First-principles data

compound, symmetry, theory, remark, result
Ra2LaBiO6, R-3, r2SCAN meta-GGA, -, modulus of the oxygen nuclear quadrupole coupling e²Qq/h 4.73 MHz; highest O NQR frequency 1.42 MHz
Al2F9In, #150, r2SCAN shifted to the HSE06 gap, -, RI (long-wavelength limit) 1.40; electronic contribution to the dielectric constant 1.96; n at 589 nm 1.41; Δn (long-wavelength limit) 0.011; birefringence value (Δn) at λ = 589 nm 0.011; νd 110
hexagonal niobium disilicide, -, r2SCAN meta-GGA, -, L* 77; a* (CIELAB colour) -3; color parameter b* -1; colour coordinate C* (CIELAB) 3
RbYHgTe3, Cmcm, r2SCAN+rVV10 shifted to the HSE06 gap, -, RI (long-wavelength limit) 2.70; electronic contribution to the dielectric constant 7.31; n at 589 nm 3.11; Δn (long-wavelength limit) 0.240; birefringence value (Δn) at λ = 589 nm 0.333; direct optical absorption onset E_onset at 1 μm⁻¹ 1.88 eV
BaF5Tm, #15, r2SCAN shifted to the HSE06 gap, 4f levels left out, direct optical absorption onset E_onset at 1 μm⁻¹ 9.78 eV; theoretical E_onset − Eg 0.13 eV; direct optical absorption onset E_onset at 10 μm⁻¹ 10.19 eV; 589 nm absorption coefficient due to k-conserving transitions 0.00 per μm; theoretical maximum power conversion efficiency of a 0.5 μm thick solar cell from direct absorption 0.0 %
AsCs2HSn, #11, r2SCAN+rVV10, -, avg. Bader charge (Cs) 0.72 e; avg. Bader charge (Sn) 0.26 e; avg. Bader charge (As) -1.17 e; avg. Bader charge (H) -0.52 e
AgCuSc2O4, P-6m2, r2SCAN with spin–orbit coupling, -, valence-band spin splitting 4 meV; spin-orbit-induced spin splitting in the conduction band 0.00 meV
LiMgTl, #194, r2SCAN meta-GGA, -, bare plasma frequency ωpl 6.49 eV; root-mean-square Fermi velocity 10.0 ×10⁵ m/s; ρ0 × λ 12.2 ×10⁻¹⁶ Ω m²; minimum unscreened plasma frequency 6.42 eV; maximum Drude plasma frequency 6.62 eV; ρλ along the most favorable axis 11.8 ×10⁻¹⁶ Ω m²
Al7Au3Y, #167, r2SCAN meta-GGA, -, n(Y 4d) per atom summed over filled states 2.2; occupied Y 4d band centre relative to EF -2.47 eV; n(Au 5d) per atom summed over filled states 9.5; occupied Au 5d band centre relative to EF -6.15 eV; n(Al 3p) per atom summed over filled states 2.3; occupied Al 3p band centre relative to EF -3.84 eV
C3InTa4, #194, r2SCAN meta-GGA, -, n(C 2p) per atom summed over filled states 3.3; occupied C 2p band centre relative to EF -5.30 eV
Pt2RhTa, #38, r2SCAN meta-GGA, -, L* 80; a* (CIELAB colour) 0.00; color parameter b* 0.00; colour coordinate C* (CIELAB) 1
GeLaSi, #71, r2SCAN meta-GGA, -, L* 77; a* (CIELAB colour) 2; color parameter b* 0.00; colour coordinate C* (CIELAB) 2
AsGe2Nb5, #140, r2SCAN meta-GGA, -, modulus of the arsenic nuclear quadrupole coupling e²Qq/h 47.1 MHz; highest As NQR frequency 23.6 MHz
L12 Ni3Pt, Pm-3m, HSE06 hybrid DFT, -, theoretical band gap 0.00 eV
Na3O6PdZn2, #12, r2SCAN meta-GGA, -, cell volume per atom 10.7 A^3/atom
AgAuS2Te2, #13, r2SCAN+rVV10, -, cell volume per atom 24.4 A^3/atom